1. Na3Zn2Al3S8 [P-4]: r²SCAN ε_misfit on InP(001) (best match with symmetry retained) 0.4 %, area of the smallest interface cell matching the InP(001) substrate to within 2% 35 Å², ε_misfit for the best simple lattice match to InP(001) without symmetry breaking 0.4 %, epitaxial strain on InP(001) (best simple match) 0.4 %
2. CaO(001)/Ce(001) interface: r2SCAN+rVV10 interface spacing 2.73 angstrom